Simulation summary

Compound	Space group	System	Theory	Result
Pd7Ag6(10-11) surface	R-3m	4.4 Å film	r2SCAN	surface energy per unit area 1.3 J m-2
SrTeO4	C2/c	-	SevenNet-0 (machine-learned potential)	bulk modulus K 65 GPa